free-standing 2H-MoS$_2$ monolayer with an Si interstitial inside the layer
functional: HSE06
remark: the same atoms are lower as another defect; such sites, shapes and spins missed their lab check
d$_{min}$(Si–S) in charge state +1: 2.13 Å
Bader (QTAIM) charge of the Si atom, q = +1: 2.04 e
total spin magnetisation (q = 0): 2 μB
d$_{min}$(Si–S) in charge state 0: 2.12 Å
Bader (QTAIM) charge of the Si atom, q = 0: 2.17 e
total spin magnetisation (q = -1): 1 μB

cubic CdS in F$\bar{4}$3m, #216, Si interstitial
functional: r2SCAN
remark: the guest may have taken a host atom's site
nearest-neighbour distance d$_{NN}$ of Si (neighbour: S), charge +4: 2.16 Å
nearest-neighbour distance d$_{NN}$ of Si (neighbour: S), charge +2: 2.19 Å